First-principles data

Formula	Method	Remark	Result
bimolecular gas-phase exchange MoF₅ + SiH₂Cl₂ → MoClF₄ + SiH₂ClF	ωB97M-V//ωB97X-D3(BJ)	not checked against measurements	ΔH‡(298 K) relative to separated reactants on the doublet surface 9.1 kJ mol⁻¹
the gas-phase reaction RuF3 + SiH4 → RuHF2 + SiH3F	r²SCAN-D4//PBE0-D3(BJ)	not checked against measurements; the reactants first form a complex; oxidative addition wasn't searched	single-step enthalpy of the transition state relative to separated reactants at 298 K -40.1 kJ mol⁻¹